Simulation summary

Crystal; Case; Theory; Remark; log10 of the barrier-crossing rate in s⁻¹ per vacant site from the gas phase at 100 °C and 1 Torr; log10 of the barrier-crossing rate in s⁻¹ per vacant site from the gas phase at 200 °C and 1 Torr; log10 of the barrier-crossing rate in s⁻¹ per vacant site from the gas phase at 300 °C and 1 Torr; log10 of the barrier-crossing rate in s⁻¹ per vacant site from the gas phase at 400 °C and 1 Torr; log_10 k(100 °C) for barrier crossing by the adsorbed reactant (k in s⁻¹); log_10 k(200 °C) for barrier crossing by the adsorbed reactant (k in s⁻¹)
α-cristobalite SiO₂(101) with a single-silanol surface concentration of 4.9 × 10¹⁴ cm⁻²; "reaction O-SiH(NMe2)2* + NH3 → O-Si(NH2)(NMe2)2* + H2 (co-reactant's ligand exchange; following O-H* + SiH(NMe2)3 → O-SiH(NMe2)2* + HNMe2; the grafted Si is bonded to one O of the surface), 1.63 nm² cell"; transition-state theory on HSE06-D3(BJ)//r²SCAN+rVV10; "r2SCAN+rVV10 missed its lab check on barriers; a higher saddle may lie on the way"; -12.2; -9.3; -7.4; -6.1; -10.1; -5.6